Simulation summary

ligand dissociation step Ni(cyclo[CCHCHCHCH])(NO)(ad) → cyclo[CCHCHCHCH](ad) + Ni(NO)(ad) on the Al-terminated (10-11) facet of Ni2Al3; rev-vdW-DF2 (remark: the surface itself rearranges; a lower path, on which other bonds change too, may exist; DFT didn't follow the whole path); length of the breaking Ni-C bond in the transition state: 2.83 angstrom; ν‡ (magnitude of the imaginary frequency, fixed slab): 89 1/cm; net adsorbate charge at the transition state from Bader analysis: -3.93 e; ΔE_ZPE‡ for the forward reaction: -0.05 eV